{"compound": "OsNaRb2O6", "space_group": "Fmm2", "method": "r²SCAN", "mass density [g cm⁻³]": 5.17, "cohesive energy per atom [eV atom⁻¹]": 4.20}
{"compound": "HfScAcBaO6", "space_group": "R3", "method": "HSE", "calculated energy band gap [eV]": 5.63}
{"compound": "Cr2TaWO8", "space_group": "P2", "method": "GGA-PBEsol", "maximum local magnetic moment [μB]": 2.40, "magnetic polarization J [T]": 0.00, "unsigned degree of spin polarisation at E_F [%]": 0.0, "energy by which FM order is favored over the best competing order [meV per magnetic atom]": -6}
{"compound": "C8H20NCl5", "space_group": "P-42m", "method": "r²SCAN+D4", "mass density [g cm⁻³]": 1.42, "decomposition energy ΔE_d (compound minus competing phases) [meV per atom]": 153}